Computed values

compound & symmetry & method & heat of formation [eV atom⁻¹] \\
\hline
TcBTeO8 & C2221 & r2SCAN+rVV10 & -1.38 \\
NbRu3Ga4 & Im-3m & DFT-r2SCAN & -0.17 \\
CrNb10VAsTe15 & Pm & DFT-r2SCAN & -0.54 \\
Ni2Pd4Cu3In3 & P4/mmm & DFT-r2SCAN & -0.24 \\